First-principles data

At the r2SCAN level, BiP5 in R3 shows a volume of 25.5 Å³/atom. According to HSE06, GeP2N4 in Pna21 has a calculated band gap of 4.11 eV. At the r2SCAN+rVV10 level, BiB2Se4 in P4/nnc shows a density of 5.83 g/cm³, an energy above competing phases of 41 meV/atom and a cohesive energy of 3.96 eV/atom. At the r2SCAN+rVV10 level, HfSe2Cl2 in C2/m shows a formation energy of -1.54 eV/atom. According to r2SCAN, harmonic, SrFe7Sc15InS32 in R3m (element: Sr) has a highest phonon at Γ without the LO shift by r2SCAN of 382 cm⁻¹ and a top of the phonon spectrum by r2SCAN of 404 cm⁻¹. At the HSE06 level, CaPdO3 in P21/m shows a calculated band gap of 1.77 eV. At the r2SCAN level, Tl8TiO6 in R-3 shows an electronic permittivity by r2SCAN of 8.52. At the derived from HSE06, and from the study of doping limits (r2SCAN+rVV10, against HSE06's band edges) level, Cu4Al4Si7Se18 in C2 shows a span between the two doping limits of 0.76 eV. According to r2SCAN, Y2AcS4 in Cmcm has a net magnetic moment of 0.00 μB/atom. At the r2SCAN level, Ti16Os16Ir16Ga15Ge in I-43m shows a formation energy of -0.70 eV/atom. According to PBEsol, the (0001) surface of Li2Ni2Ga2Si in R-3m (no spin) has a work function of 2.70 eV. At the r2SCAN level, Hf3C2Sb2 in R-3m shows a bulk modulus of 56 GPa.